First-principles data

- Nb₂PdTeSe₅ [Cm]: hybrid DFT (HSE06) (remark: doubtful: it includes the strain energy of another functional's geometry) energy of mixing from PdNb2Se6 and PdNb2Te6 in the C2/m structure -5.501 meV/atom
- PdNb2Te4Se2 [Cm]: rev-vdW-DF2 (remark: doubtful: it includes the strain energy of another functional's geometry) energy of mixing from PdNb2Se6 and PdNb2Te6 in the C2/m structure 1.707 meV/atom
- PdNb2Te5Se [Cm]: hybrid DFT (HSE06) (remark: doubtful: it includes the strain energy of another functional's geometry) energy of mixing from PdNb2Se6 and PdNb2Te6 in the C2/m structure 5.559 meV/atom